First-principles data

crystal, case, method, remark, result
a-InGaZnO4 cooled at a rate of 3 × 10¹² K/s, "Zn atom (bonded to 4 O; to 5 O without the defect; 3.64 Å from the defect) at interstitial H (charge -1; as H on metal; nearest metals Ga at 1.8 Å, In at 1.9 Å, Ga at 2.6 Å, In at 2.8 Å and Zn at 3.5 Å)", HSE06 on r2SCAN geometries, such values missed their lab check; a learned potential made the glass; usually not the lowest form at this charge; includes a lasting rearrangement of the glass, ⁶⁷Zn NMR quadrupolar coupling parameter C_Q -29.5 MHz
amorphous indium-zinc oxide (2:1 In:Zn), "Zn atom (bonded to 4 O at 1.89 to 2.04 Å), defect-free, melt-quenched sample 5", LAK on r2SCAN geometries, such values missed their lab check; a learned potential made the glass, ⁶⁷Zn NMR quadrupolar coupling parameter C_Q 44.6 MHz
amorphous In-Ga-Zn oxide (In:Ga:Zn = 1:3:6), "Zn atom (bonded to 4 O; 3.15 Å from the defect) at an O vacancy (charge 0; the missing O was bonded to 4 Zn; nearest metals Zn at 1.6 Å, Zn at 1.8 Å, Zn at 1.8 Å, Zn at 2.9 Å and Zn at 3.1 Å)", LAK on r2SCAN geometries, such values missed their lab check; a learned potential made the glass, ⁶⁷Zn NMR quadrupolar coupling parameter C_Q 18.5 MHz
amorphous gallium-zinc oxide (1:2 Ga:Zn), "Zn atom (bonded to 4 O; 3.74 Å from the defect) at interstitial H (charge -1; as H on metal; nearest metals Zn at 1.7 Å, Zn at 1.8 Å, Zn at 1.9 Å, Zn at 2.6 Å and Zn at 3.3 Å)", HSE06 on r2SCAN geometries, "such values missed their lab check; a learned potential made the glass; usually not the lowest form at this charge; the sign means little, as η is near 1", ⁶⁷Zn NMR quadrupolar coupling parameter C_Q -18.2 MHz
amorphous indium-zinc oxide (1:1 In:Zn), "Zn atom (bonded to 4 O; 2.34 Å from the defect) at interstitial H (charge -1; as a hydroxyl; nearest metals Zn at 2.3 Å, Zn at 2.5 Å, In at 2.8 Å, Zn at 3.3 Å and In at 3.3 Å)", LAK on r2SCAN geometries, "such values missed their lab check; a learned potential made the glass; it may ionize in a larger cell; metals trap two of the electrons, and in HSE06 such forms are almost never as stable as charge +1", ⁶⁷Zn NMR quadrupolar coupling parameter C_Q 31.9 MHz
amorphous In-Ga-Zn oxide (In:Ga:Zn = 2:1:1), "Zn atom (bonded to 4 O; 3.97 Å from the defect) at an O vacancy (charge +2; the missing O was bonded to 3 In and 1 Ga; nearest metals In at 2.2 Å, In at 2.3 Å, Ga at 2.4 Å, In at 2.5 Å and In at 3.3 Å)", r2SCAN, such values missed their lab check; a learned potential made the glass, ⁶⁷Zn NMR quadrupolar coupling parameter C_Q 25.6 MHz; quadrupolar asymmetry parameter η_Q 0.16
amorphous In-Zn oxide (In:Zn = 1:5), "Zn atom (neighbours O at 1.89 and 1.89 Å; H at 1.60 Å; nearest metal Zn at 2.81 Å; 1.6 Å from the defect) at an O vacancy holding two H (charge 0; as two H on metals; the missing O was bonded to 2 In and 2 Zn; nearest metals Zn at 1.9 Å, In at 2.2 Å, In at 2.5 Å, Zn at 2.7 Å and Zn at 3.6 Å)", HSE06 on r2SCAN geometries, such values missed their lab check; a learned potential made the glass, ⁶⁷Zn NMR quadrupolar coupling parameter C_Q 55.5 MHz; quadrupolar asymmetry parameter η_Q 0.31
amorphous gallium-zinc oxide (1:1 Ga:Zn), "Zn atom (neighbours O at 1.97, 2.00 and 2.06 Å; H at 1.58 Å; nearest metal Zn at 2.78 Å; 1.58 Å from the defect) at an O vacancy holding one H (charge +1; as H on metal; the missing O was bonded to 1 Ga and 2 Zn; nearest metals Zn at 1.6 Å, Zn at 1.9 Å, Ga at 2.8 Å, Ga at 3.2 Å and Ga at 3.4 Å)", HSE06 on r2SCAN geometries, such values missed their lab check; a learned potential made the glass; includes a lasting rearrangement of the glass, ⁶⁷Zn NMR quadrupolar coupling parameter C_Q -23.2 MHz; quadrupolar asymmetry parameter η_Q 0.70
amorphous gallium-zinc oxide (2:1 Ga:Zn), "Zn atom (neighbours O at 1.91, 1.94, 1.98 and 2.15 Å; nearest metal Zn at 2.89 Å; 2.56 Å from the defect) at interstitial H (charge +1; as a hydroxyl; nearest metals Ga at 2.3 Å, Zn at 2.6 Å, Zn at 2.6 Å, Ga at 3.1 Å and Zn at 3.1 Å)", HSE06 on r2SCAN geometries, such values missed their lab check; a learned potential made the glass, ⁶⁷Zn NMR quadrupolar coupling parameter C_Q 29.9 MHz; quadrupolar asymmetry parameter η_Q 0.31
amorphous In-Ga-Zn-O (In:Ga:Zn = 5:1:6), "Zn atom (bonded to 4 O; 3.05 Å from the defect) at an O vacancy holding one H (charge +1; as H on metal; the missing O was bonded to 2 In and 2 Zn; nearest metals Zn at 1.7 Å, In at 2.0 Å, In at 2.6 Å, Zn at 2.8 Å and Zn at 3.0 Å)", LAK on r2SCAN geometries, such values missed their lab check; a learned potential made the glass, ⁶⁷Zn NMR quadrupolar coupling parameter C_Q 13.7 MHz
amorphous In-Ga-Zn oxide (In:Ga:Zn = 1:4:1), "Zn atom (bonded to 4 O; 3.65 Å from the defect) at an O vacancy holding one H (charge +1; as H on metal; the missing O was bonded to 2 Ga and 1 Zn; nearest metals Ga at 1.9 Å, Ga at 1.9 Å, Zn at 2.3 Å, Zn at 3.6 Å and Zn at 3.7 Å)", LAK on r2SCAN geometries, such values missed their lab check; a learned potential made the glass, ⁶⁷Zn NMR quadrupolar coupling parameter C_Q 41.7 MHz
amorphous indium-zinc oxide (1:3 In:Zn), "Zn atom (bonded to 5 O; 3.69 Å from the defect) at an O vacancy (charge 0; the missing O was bonded to 1 In and 3 Zn; nearest metals In at 1.7 Å, Zn at 1.8 Å, Zn at 2.1 Å, Zn at 2.5 Å and In at 3.3 Å)", LAK on r2SCAN geometries, such values missed their lab check; a learned potential made the glass; it may ionize in a larger cell, ⁶⁷Zn NMR quadrupolar coupling parameter C_Q 11.9 MHz
amorphous indium-zinc oxide (1:2 In:Zn), "Zn atom (bonded to 4 O at 1.93 to 2.09 Å) (the higher in coupling of 2 such), defect-free, melt-quenched sample 4", r2SCAN with semicore states, such values missed their lab check; a learned potential made the glass, ⁶⁷Zn NMR quadrupolar coupling parameter C_Q 25.3 MHz
amorphous In-Ga-Zn-O (In:Ga:Zn = 2:1:3), "Zn atom (bonded to 5 O; 3.57 Å from the defect) at an O vacancy holding two H (charge +2; as one H on metal and a hydroxyl; the missing O was bonded to 3 In and 1 Zn; nearest metals In at 2.0 Å, Zn at 2.3 Å, In at 2.4 Å, In at 2.8 Å and Zn at 2.8 Å)", HSE06 on r2SCAN geometries, "such values missed their lab check; a learned potential made the glass; the sign means little, as η is near 1", ⁶⁷Zn NMR quadrupolar coupling parameter C_Q -14.9 MHz
amorphous gallium-zinc oxide (5:1 Ga:Zn), "Zn atom (bonded to 4 O at 1.93 to 2.06 Å), defect-free, melt-quenched sample 5", LAK on r2SCAN geometries, such values missed their lab check; a learned potential made the glass, ⁶⁷Zn NMR quadrupolar coupling parameter C_Q 25.7 MHz
amorphous In-Ga-Zn oxide (In:Ga:Zn = 4:2:3), "Zn atom (bonded to 4 O; 3.40 Å from the defect) at an O vacancy holding two H (charge 0; as two H on metals; the missing O was bonded to 1 In, 1 Ga and 2 Zn; nearest metals Ga at 1.6 Å, Zn at 1.9 Å, In at 2.5 Å, Zn at 2.7 Å and Zn at 3.4 Å)", LAK on r2SCAN geometries, such values missed their lab check; a learned potential made the glass, ⁶⁷Zn NMR quadrupolar coupling parameter C_Q 8.4 MHz
amorphous In-Ga-Zn-O (In:Ga:Zn = 3:2:1), "Zn atom (bonded to 4 O; 2.35 Å from the defect) at an O vacancy holding one H (charge -1; as H on metal; the missing O was bonded to 2 In, 1 Ga and 1 Zn; nearest metals Ga at 2.1 Å, In at 2.1 Å, Zn at 2.5 Å, In at 2.5 Å and In at 3.6 Å)", r2SCAN, "such values missed their lab check; a learned potential made the glass; metals trap two of the electrons, and in HSE06 such forms are almost never as stable as charge +1; includes a lasting rearrangement of the glass; the sign means little, as η is near 1", ⁶⁷Zn NMR quadrupolar coupling parameter C_Q 17.1 MHz; quadrupolar asymmetry parameter η_Q 0.99
amorphous In-Ga-Zn-O (In:Ga:Zn = 3:1:1), "Zn atom (bonded to 3 O at 1.88 to 1.94 Å), defect-free, melt-quenched sample 5", r2SCAN with semicore states, such values missed their lab check; a learned potential made the glass, ⁶⁷Zn NMR quadrupolar coupling parameter C_Q 50.6 MHz
amorphous gallium-zinc oxide (1:5 Ga:Zn), "Zn atom (with a share of the trapped electrons; neighbours O at 1.97, 1.98 and 2.12 Å; nearest metal Zn at 2.49 Å; 1.86 Å from the defect) at an O vacancy (charge 0; the missing O was bonded to 1 Ga and 3 Zn; nearest metals Zn at 1.4 Å, Zn at 1.8 Å, Zn at 1.9 Å, Ga at 3.0 Å and Zn at 3.4 Å)", HSE06 on r2SCAN geometries, such values missed their lab check; a learned potential made the glass; includes a lasting rearrangement of the glass, ⁶⁷Zn NMR quadrupolar coupling parameter C_Q 18.6 MHz; quadrupolar asymmetry parameter η_Q 0.77
amorphous In-Ga-Zn-O (In:Ga:Zn = 1:1:4), "Zn atom (bonded to 4 O; 3.86 Å from the defect) at an O vacancy (charge +2; the missing O was bonded to 1 In, 1 Ga and 2 Zn; nearest metals Zn at 2.1 Å, Zn at 2.3 Å, Ga at 2.3 Å, In at 2.6 Å and Ga at 2.9 Å)", LAK on r2SCAN geometries, such values missed their lab check; a learned potential made the glass, ⁶⁷Zn NMR quadrupolar coupling parameter C_Q 13.4 MHz
amorphous In-Ga-Zn-O (In:Ga:Zn = 1:1:2), "Zn atom (bonded to 4 O; 1.88 Å from the defect) at an O vacancy (charge +2; the missing O was bonded to 4 Zn; nearest metals Zn at 1.9 Å, Zn at 2.2 Å, Zn at 2.4 Å, Zn at 2.7 Å and Zn at 2.9 Å)", HSE06 on r2SCAN geometries, such values missed their lab check; a learned potential made the glass, ⁶⁷Zn NMR quadrupolar coupling parameter C_Q 42.1 MHz